DFT results

When t-phase (P42/nmc) HfO2 with Y and Ti dopants on 12.5% and 6.25% of the cation sites and compensating vacancies on 3.12% of the O sublattice (fully relaxed, single Hf26Y4Ti2O62 SQS) is calculated with DFT-LDA (remark: not checked against measurements; the tetragonal cell is distorted, and is tetragonal only on average), the pseudocubic short-axis length is 5.027 Å, the intermediate pseudocubic lattice parameter is 5.058 Å and the longest pseudocubic lattice constant is 5.064 Å. We ran ωB97X-D3(BJ) on gaseous TaCl4(dmae)⁺ (doublet, cation of: tetrachloro(2-dimethylaminoethoxo)tantalum) and found that its Ta partial atomic charge (Hirshfeld) is 0.66 e, its lowest Cl Hirshfeld atomic charge is -0.06 e, its maximum Cl partial atomic charge (Hirshfeld) is 0.06 e, its Hirshfeld charge on the 2-dimethylaminoethoxo ligand is 0.32 e, its Hirshfeld spin population on the Ta atom is 0.01 and its minimum Hirshfeld atomic spin population ρ_s(Cl) is 0.00. When the reaction CCTBA → CO* + C11H10Co2O5* (dissociative adsorption) on clean α-Al2O3(0001) surface (periodic surface cell, 1.37 nm²) is calculated with r2SCAN+rVV10 (remark: not checked against measurements; a more strongly bound state lies off this path), the ΔE_ads before reaction (negative if bound) is -1.56 eV. We ran r2SCAN+rVV10 on zinc-doped ZrO2 in the polar Pca2_1 phase, Zn on 6.25% of cation sites with compensating V_O on 3.12% of O sites (fully relaxed, single Zr30Zn2O62 SQS) and found that its average QTAIM atomic charge of Zn is 1.38 e, its average QTAIM atomic charge of Zr is 2.68 e and its average QTAIM atomic charge of O is -1.34 e.